Computed values

| Formula | Space group | Case | Functional | Remark | Result |
|---|---|---|---|---|---|
| Ce₃AlC (cerium aluminum carbide) | R-3m | Al-site Pb, 1 in 7 | r2SCAN meta-GGA | - | DOS near EF (about ±0.4 eV) 1.172 states/eV per atom; spin polarisation near the Fermi level 44.41 %; total magnetization of the cell 16.1 Bohr magnetons; maximum atom-resolved spin moment 0.697 Bohr magnetons |
| Tl₃InCu₂Cl₄Br₄ | Amm2 | - | OFR2 | - | DOS near EF (about ±0.4 eV) 0.404 states/eV per atom |
| HfNi₄Si₂ (hafnium nickel silicide) | P4₂/mnm | Si-site Sn, 1 in 8 | r2SCAN+SOC | - | DOS near EF (about ±0.4 eV) 0.714 states/eV per atom |
| intermetallic Fe₅Co₇ | P3m1 | Co-site Mn (site 7 of 7), 14.3% Mn | HISS | doubtful: the cells may be in different spin or electronic states, so their differences needn't come from the stated change | DOS near EF (about ±0.4 eV) 0.353 states/eV per atom; spin polarisation near the Fermi level -40.12 % |
| CsCl-type PdAl | - | Pd-site Nb, 1 in 16 | HSE12s | - | DOS near EF (about ±0.4 eV) 0.280 states/eV per atom |
| La2Pd3CuAl4 | P-4m2 | - | r2SCAN+D3(BJ)-ATM+SOC | - | DOS near EF (about ±0.4 eV) 0.681 states/eV per atom |
| Ba₂ScSnO₆ (barium scandium tin oxide) | Fm-3m | Sn-site Bi, 1 in 4 | BEEF-vdW | - | DOS near EF (about ±0.4 eV) 0.667 states/eV per atom |
| HfZr₂TaSe₈ (hafnium zirconium tantalum selenide) | C2/m | Se-site Cl (site 4 of 4), 1 in 16 | rVV10 | - | DOS near EF (about ±0.4 eV) 0.404 states/eV per atom |